First-principles data

A (100)-oriented surface of cubic RhHo [Pm3̄m] (top layer Ho, then Rh) was studied in DFT-r2SCAN, where its workfunction equals 3.48 eV.
Within DFT-r2SCAN, a (010)-oriented surface of orthorhombic FeHo₂C₄ [Ibam] (top layer Ho, then C) is found to have a workfunction of 2.37 eV.
A (112̄0)-oriented surface of hexagonal SnRhLa [P6̄2m] (top layer 2 Sn, then 3 Rh) was studied in DFT-r2SCAN, where its workfunction equals 3.98 eV.
Within DFT-r2SCAN, a (101̄1)-oriented surface of hexagonal Zn₅La [P6/mmm] (top layer LaZn₂, then Zn) is found to have a workfunction of 3.25 eV.
The (100) surface of HfTaC2 [P4/mmm] (ending in half a plane of HfC over TaC) was studied in DFT-r2SCAN, where its workfunction equals 2.83 eV.
A (101̄0)-oriented surface of hexagonal NiMn₃Nb₂ [P6₃/mmc] (top layer Mn, then 2 Nb) was studied in DFT-r2SCAN, where its workfunction equals 4.01 eV.
A (001)-oriented surface of orthorhombic ordered TiGe₁.₅Si₀.₅ [C222₁] (top layer TiGe₂, then TiGeSi) was studied in DFT-r2SCAN, where its workfunction equals 3.86 eV.
Within DFT-r2SCAN, a (100)-oriented surface of cubic Au₂Na [Fd3̄m] (top layer half a plane of Na, then 2 Au) is found to have a workfunction of 3.63 eV.